Computed values

With r2SCAN, we obtain for Ca5Al2Bi (I4/mcm) an Al–Al nearest-neighbor distance of 2.63 Å, a Ca–Al nearest-neighbor distance of 3.18 Å and a Ca–Bi nearest-neighbor distance of 3.45 Å.